First-principles data

rhombohedral CaZrN2 (space group R-3m, #166); r2SCANh; static dielectric constant 71.6
Ca2V3O8 (space group C2/m), double counting: following, kelvin: 600; PBEsol+DMFT at 600 K; magnetic ions' share of the states at the poorer edge of the gap by DMFT, taken as 0 if there is no gap or a wide band sets it 84 %
tetragonal GaCrTeO6 (space group P42nm, #102), temperature: 300, mass of: Te, mass: 179.0; Boltzmann equation in r2SCAN+U, with Te's mass set to 179 (remark: without scattering by spins); lattice thermal conductivity along b at 300 K by the Boltzmann equation in r2SCAN+U, with one element's mass changed 23.64 W/(m K); lattice thermal conductivity along c at 300 K by the Boltzmann equation in r2SCAN+U, with one element's mass changed 26.52 W/(m K)
monoclinic SrCuZnF7 (space group P21/c, #14); r2SCAN+U (remark: without scattering by spins); lattice thermal conductivity along a at 300 K by the Boltzmann equation in r2SCAN+U 1.16 W/(m K); lattice thermal conductivity along b at 300 K by the Boltzmann equation in r2SCAN+U 1.30 W/(m K); lattice thermal conductivity along c at 300 K by the Boltzmann equation in r2SCAN+U 1.47 W/(m K); lattice thermal conductivity in its best direction at 300 K by the Boltzmann equation in r2SCAN+U 1.48 W/(m K); mean lattice thermal conductivity with one isotope of each element at 300 K by the Boltzmann equation in r2SCAN+U 1.31 W/(m K)
monoclinic OsSbSe (11-1) (space group P21/c, #14); r2SCAN+rVV10; surface energy 1.50 J/m2
tetragonal Pd5TlP (112) (space group P4/mmm, #123); DFT-r2SCAN; work function 4.68 eV
orthorhombic Hf3InN (023) (space group Cmcm, #63); DFT-r2SCAN; surface energy 1.93 J/m2
hexagonal Hf2NS (space group P63/mmc, #194); r2SCAN, with independent particles; film's extinction coefficient k at 365 nm 2.59; film's refractive index n at 365 nm 1.87